Computed values

Within DD-r²SCAN, a H–Y defect pair (H_i–Y_Hf) in monoclinic hafnium oxide (net spin 1 μB at charge -1 and 0 μB at charge -2, in a metastable form at charge -1) (remark: one charge is never the lowest (negative U); the pair isn't bound at some charges) is found to have a (1-/2-) level relative to the valence band maximum of 3.32 eV and a (1-/2-) level's depth below the conduction band minimum of 3.26 eV.